Q: What does DD-RSH-CAM give for interstitial Pt in InAl3P4 (space group P-43m) (an ordered alloy)?
A: The distance from the Pt atom to its nearest neighbour, P (charge +2) is 2.15 Å, the distance from the Pt atom to its nearest neighbour, P (charge +1) is 2.22 Å and the distance from the Pt atom to its nearest neighbour, P (charge 0) is 2.30 Å.